First-principles data

With GGA-PBEsol, we obtain for Mn₂Ir₂Co₂GaSi (P4̄m2, no. 115) (-0.75% equibiaxial strain in (001)) a net magnetic moment of 1.13 μB/atom.

With HSE06+D3(BJ), we obtain for C₁₇H₂₂B₁₀ (P1̄, no. 2) (2 GPa) a calculated band gap of 2.47 eV.